| crystal | space group | functional | EFM − E_AFM for the lowest antiparallel configuration (RPA) [meV per magnetic atom] |
|---|---|---|---|
| lammerite (Cu₃(AsO₄)₂) | P2₁/c | derived from the RPA on the spins' coupling (on r2SCAN+U's orbitals) | 7 |
| VF₄ | I4/mmm | derived from the RPA on the spins' coupling (on r2SCAN+U's orbitals) | 24 |
| Mn3AgAsTe2 | Imm2 | derived from the RPA on the spins' coupling (on r2SCAN+U's orbitals) | 221 |
| LiYVO₄ | P4̄2₁m | derived from the RPA on the spins' coupling (on r2SCAN+U's orbitals) | 49 |